Compound & Symmetry & System & Functional & Result \\
\hline
PdPt2Sb2 & R-3m & - & PBEsol & elastic stiffness constant C33 223.7 GPa; elastic stiffness constant C44 50.31 GPa; ν_VRH 0.402; longitudinal wave velocity of the polycrystalline aggregate 3.836 km/s; polycrystalline transverse sound velocity 1.555 km/s; Debye temperature (elastic) 194.7 K \\
Ni2Se3S & C2/m & C2/m order with 29% unlike pairs & rev-vdW-DF2 & average volume per atom 17 Å³ per atom \\